1. α-quartz SiO2 (P3221), C on O's site next to Zr on Si's site, in its lowest form at each charge: HSE06 (remark: depends on the cell's size; not checked against measurements) ∂E^f/∂ε_biax, (001) plane, tensile ε > 0, q = +2, EF = VBM -57 meV/%, strain sensitivity of the defect formation energy under [100] uniaxial tensile stress, signed minimum over orientations (q = +2, Fermi level at VBM) -129 meV/%, maximum strain derivative of the defect formation energy over orientations, uniaxial tension along [100], charge state +2, Fermi level at the VBM 65 meV/%
2. sapphire (Al2O3), complex formed by an O vacancy defect and Ga substituting for Al, lowest-energy configuration for each charge state: r2SCAN (remark: the supercell may bias an open shell's anisotropy; not checked against measurements) ∂E^f/∂ε_biax, (001) plane, tensile ε > 0, q = -1, EF = VBM -160 meV/%, strain sensitivity of the defect formation energy under [100] uniaxial tensile stress, signed minimum over orientations (q = -1, Fermi level at VBM) -109 meV/%, maximum strain derivative of the defect formation energy over orientations, uniaxial tension along [100], charge state -1, Fermi level at the VBM 21 meV/%
3. monoclinic HfO2 (P21/c), complex formed by an O vacancy defect and Y substituting for Hf, lowest-energy configuration for each charge state: HSE06 (remark: the supercell may bias an open shell's anisotropy; not checked against measurements) slope of the defect formation energy versus biaxial strain in the (001) plane (tensile positive) for charge state 0 -56 meV/%, strain derivative of the defect formation energy under uniaxial tension along [100], charge state 0 -31 meV/%